{"compound": "(2×2)-O/Ru(0001) (0.25 ML, hcp hollow)", "system": "surface Ru atom (bonded to O and 9 Ru, and to O of the adsorbate; 1.1 Å below the adsorbate-free surface's top heavy atom; one of 2 alike) beside intact adsorbed HCHO, coverage 0.99 per nm²", "method": "r²SCAN+rVV10", "r(Ru-O) [Å]": 2.03, "d_min(Ru–Ru) [Å]": 2.55, "longest Ru–Ru bond length [Å]": 2.87, "r(Ru_surf–O_ads) [Å]": 2.11}